First-principles data

21R-SiC, (0001) in-plane biaxial strain of +3.6%, no out-of-plane cell relaxation by PET-OMat-S (machine-learned potential) → energy difference ΔE with respect to the unstrained lattice 44.41 meV/atom, average in-plane stress (σxx + σyy)/2 (tensile > 0) 17.32 GPa